Simulation summary

formula	symmetry	system	theory	result
tetragonal sodium silver bromide (NaAgBr₂)	P4/mmm	-	r²SCAN+rVV10	theoretical density 4.95 g cm⁻³; E_hull (compound itself excluded from the hull) 7 meV per atom; cohesive energy per atom 2.93 eV atom⁻¹
cubic Sc-Rh-Ir compound Sc₂RhIr	Fm3̄m	-	DFT-PBEsol	magnetization M 0.00 μB/atom
orthorhombic Na₃TlGeO₄	P2₁2₁2₁	-	DFT (LDA)	formation enthalpy -1.66 eV atom⁻¹
hexagonal K-Ba compound KBa₂	P6₃/mmc	-	DFT-r2SCAN	cell volume per atom 75.6 Å³ per atom
kyawthuite (BiSbO₄)	C2/c	start: r²SCAN	GW (G0W0@r²SCAN)	theoretical electronic band gap 4.59 eV
orthorhombic zinc molybdenum nitride (Zn₃MoN₄)	Pmn2₁	temperature: 300	Boltzmann equation in r²SCAN	average lattice thermal conductivity at 300 K (r2SCAN) 32.3 W/(m K); lattice thermal conductivity along the least conductive direction at 300 K (BTE, r2SCAN) 29.56 W/(m K); κ_L anisotropy (max/min) at 300 K from the r²SCAN phonon BTE 1.20; mean fractional phonon linewidth at T = 300 K from r²SCAN Boltzmann transport calculations 1.1 %; wave-like tunneling fraction of the lattice thermal conductivity at 300 K from the Boltzmann transport equation with r2SCAN 1 %
marcasite-type OsP2	Pnnm	temperature: 300	Boltzmann equation in PET-MAD, on a structure that the potential relaxed and DFT didn't	off-diagonal fraction κ_OD/κ_L at 300 K (phonon Boltzmann transport, MLFF) 0.0 %; relative weight of the four-phonon channel in the scattering of phonons that carry heat, from MLIP-based Boltzmann transport at 300 K 2 %; mean free path above which phonons carry half of the heat at 300 K (Boltzmann transport, machine-learned potential) 176.7 nm
rhombohedral Y-Ni-Pt compound Y₃NiPt	R3	-	DFT-r2SCAN	rms Fermi velocity 1.41 10⁵ m/s